DFT results

When an Al atom (bonded to 12 Ti at 2.82 to 3.06 Å; 4.1 Å into the electrode from the electrode's outer plane) in a stack of monoclinic HfO2(001) between Ti3AlC(001) electrodes is calculated with r2SCAN ΔSCF (remark: atoms' shifts narrowly missed their lab check; one small model of the interface; the stack's own moments are left out), the EB(Al 2p) relative to EF, calibrated to one measured peak is 72.14 eV.
We ran rev-vdW-DF2//r2SCAN+rVV10 on the reaction Y(OCH3)2* + F* + CH3OH(g) → Y(OCH3)3* + HF(g) at a top Y atom (originally bonded to 8 F) on (010)-oriented YF3 surface (1.66 nm² surface cell) (remark: not checked against measurements; a state may be metastable) and found that its reaction energy ΔE for taking up the ligand is 0.89 eV.